We ran rev-vdW-DF2 on Pd in place of one Al atom 4.9 Å below the Al/Sc-terminated Al3Sc(111) surface and found that its Pd height above the topmost atoms of the clean surface is -4.92 Å, its off-centre displacement of the palladium atom is 0.04 Å, its Pd–Al NN distance is 2.79 Å, its Pd–Sc NN distance is 2.96 Å, its net Bader charge of Pd is -1.72 e and its max. host atom displacement is 0.11 Å.

When Pd in place of one Si atom 2.5 Å below the Ni/Si-terminated NiSi(111) surface (axes b < a < c) is calculated with rev-vdW-DF2, the Pd height above the topmost atoms of the clean surface is -2.19 Å, the off-centre displacement of the palladium atom is 0.30 Å, the Pd–Ni NN distance is 2.54 Å, the Pd–Si NN distance is 2.59 Å, the net Bader charge of Pd is -0.38 e and the max. host atom displacement is 0.76 Å.

When a single substitutional Pd impurity in the surface plane of Ir(111) is calculated with rev-vdW-DF2, the Pd height above the topmost atoms of the clean surface is 0.14 Å, the off-centre displacement of the palladium atom is 0.14 Å, the Pd–Ir NN distance is 2.77 Å, the net Bader charge of Pd is -0.02 e and the max. host atom displacement is 0.04 Å.